Calculated properties

Calculations on In3PSb2(010) [Cm, #8] (20.1 Å film) with HSE06 yield a CBM depth below vacuum of 4.04 eV.

With HSEsol, we obtain for TaNb2W8(110) [C2/m, #12] (9.3 Å film) an electronic DOS in a window of about ±0.2 eV centered on the Fermi energy of 0.616 states/eV per atom.